At the r2SCAN level, S-decorated O vacancy near the interface of amorphous HfO<sub>2</sub> on amorphous In<sub>2</sub>O<sub>3</sub> (at a depth of 0.6 Å in amorphous In<sub>2</sub>O<sub>3</sub> from interface 1) (remark: one site in one model; the glass itself may hold the carrier; the passivant doesn't stay bonded at the defect; includes a wider rearrangement of the stack; the same calculation in HSE06 missed its lab check) shows a thermodynamic transition level ε(+6/0) relative to the valence band maximum of amorphous In<sub>2</sub>O<sub>3</sub> of 1.09 eV.